crystal	symmetry	case	theory	remark	result
Mg4SnSiO8	F-43m	+3% biaxial strain in the (001) plane	PBE+D3(BJ)	doubtful	directional harmonic mean hole mass ⟨1/mh*⟩⁻¹ 2.909 mₑ
hexagonal aluminum monoxycarbide (Al2CO)	P-6m2, No. 187	-	PBE	-	ΔHf -1.21 eV atom⁻¹